* Fe2 Nb1 Ni8 [C2/m]: r2SCAN B0 206 GPa